DFT results

Within MACE-MPA-0+D3(BJ) (machine-learned potential), MgCdZn$_{3}$S$_{5}$ in R3m is found to have a C44 of 16.59 GPa, a polycrystalline Poisson's ratio ν (Hill average) of 0.355, a longitudinal acoustic velocity (polycrystalline average) of 5.040 km/s, a v$_{t}$ (polycrystal) of 2.389 km/s and an elastic-constant Debye temperature T$_{D}$ of 289.4 K. Within MACE-MPA-0 (machine-learned potential), InPbSe in R-3m (remark: doubtful: it includes the strain energy of another functional's geometry) is found to have an E$_{form}$ of -0.17 eV/atom. CuIn in R-3m was studied in revPBE, where its mean density of states in a window of roughly ±0.2 eV centred on E$_{F}$ equals 0.365 states/eV per atom and its average v$_{F}$ equals 11.98 10⁵ m/s. Ti$_{3}$SSe$_{5}$ in P3m1 was studied in PBE+D3(BJ), where its density equals 5.243 g/cm3, its mean NN distance equals 2.511 Å, its a-axis lattice constant equals 3.458 Å, its unit-cell parameter c equals 17.44 Å and its mean distance between the titanium site and the 6 closest atoms equals 2.519 Å.